r²SCAN+rVV10 predicts that Ba2SrCaSb2O (Immm) has a rms displacement at 298 K (Ca, a) of 0.104 Å, a rms displacement at 298 K (Ca, b) of 0.101 Å, a rms displacement at 298 K (Ca, c) of 0.110 Å, a rms displacement at 298 K (Sb, a) of 0.093 Å, a rms displacement at 298 K (Sb, b) of 0.099 Å and a rms displacement at 298 K (Sb, c) of 0.096 Å.

r2SCAN gives Sr₆CaHf(BO₃)₆ (R-3) a rms displacement at 298 K (Sr, c) of 0.089 Å, a rms displacement at 298 K (Sr, perpendicular to c) of 0.092 Å, a rms displacement at 298 K (Ca, c) of 0.080 Å, a rms displacement at 298 K (Ca, perpendicular to c) of 0.084 Å, a rms displacement at 298 K (Hf, c) of 0.062 Å and a rms displacement at 298 K (Hf, perpendicular to c) of 0.069 Å.

r²SCAN+U gives NaMnCrF₆ (P321) a rms displacement at 298 K (F, c) of 0.130 Å and a rms displacement at 298 K (F, perpendicular to c) of 0.120 Å.

r²SCAN+U predicts that Fr2SrV4O12 (P4/mmm) has a rms displacement at 298 K (Fr, c) of 0.117 Å, a rms displacement at 298 K (Fr, perpendicular to c) of 0.124 Å, a rms displacement at 298 K (Sr, c) of 0.101 Å, a rms displacement at 298 K (Sr, perpendicular to c) of 0.094 Å, a rms displacement at 298 K (V, c) of 0.096 Å and a rms displacement at 298 K (V, perpendicular to c) of 0.086 Å.

r2SCAN predicts that Mg₂GaTaN₄ (Pmn2₁) has a rms displacement at 298 K (Ta, a) of 0.053 Å, a rms displacement at 298 K (Ta, b) of 0.054 Å, a rms displacement at 298 K (Ta, c) of 0.062 Å, a rms displacement at 298 K (N, a) of 0.069 Å, a rms displacement at 298 K (N, b) of 0.069 Å and a rms displacement at 298 K (N, c) of 0.075 Å.

r2SCAN predicts that LaPdIn (P-62m) has a rms displacement at 298 K (La, c) of 0.098 Å, a rms displacement at 298 K (La, perpendicular to c) of 0.100 Å, a rms displacement at 298 K (Pd, c) of 0.108 Å, a rms displacement at 298 K (Pd, perpendicular to c) of 0.113 Å, a rms displacement at 298 K (In, c) of 0.108 Å and a rms displacement at 298 K (In, perpendicular to c) of 0.100 Å.

r2SCAN gives melilite-type Ba₂ZnGe₂OS₆ a rms displacement at 298 K (Ba, c) of 0.115 Å, a rms displacement at 298 K (Ba, perpendicular to c) of 0.109 Å, a rms displacement at 298 K (Zn, c) of 0.111 Å, a rms displacement at 298 K (Zn, perpendicular to c) of 0.108 Å, a rms displacement at 298 K (Ge, c) of 0.092 Å and a rms displacement at 298 K (Ge, perpendicular to c) of 0.093 Å.

r²SCAN+rVV10 predicts that BaLaAgSe₂S (Cmcm) has a rms displacement at 298 K (La, a) of 0.080 Å, a rms displacement at 298 K (La, b) of 0.102 Å, a rms displacement at 298 K (La, c) of 0.083 Å, a rms displacement at 298 K (Se, a) of 0.097 Å, a rms displacement at 298 K (Se, b) of 0.098 Å and a rms displacement at 298 K (Se, c) of 0.105 Å.